Task: estimate the r2SCAN+rVV10 result for the etch step (*Ge)2(*GeH)Ge(OH) + H2O(g) + H2O(g) → (*Ge)(*GeH)Ge(OH)2 + *GeH + H2O(g) (H2O breaking the Ge-Ge back bond, with a second H2O as the proton's relay) on slab of Ge(100)-(2×1) with one OH and one H bonded to every dimer, OH lining one side of the row and H the other (Ge site (starting bonds O 1.80, Ge 2.44, Ge 2.45, Ge 2.52 Å) whose 2.45 Å bond is broken, cell area 1.28 nm²).
Answer: new Ge-O bond length in the product 1.78 Å and new Ge-H bond length in the product 1.54 Å